DFT results

1. (2×1)-reconstructed Si(100) surface with one Si–NH$_2$ and one Si–H per dimer, all Si–NH$_2$ on the same side of the row, F atom (in F4S, which has no bond to the surface; bonded to S; accepting an H bond from N; one of 2 alike) of reacted SF6 (split into F4S (with no bond to the surface) and 2 × F (on Si)), coverage 0.85 per nm²: r²SCAN+rVV10 (remark: other products may be lower) r(F-S) 1.70 angstrom, H-to-acceptor distance in the hydrogen bond received from nitrogen 2.14 angstrom, height above the topmost non-hydrogen atom of the adsorbate-free surface 2.1 angstrom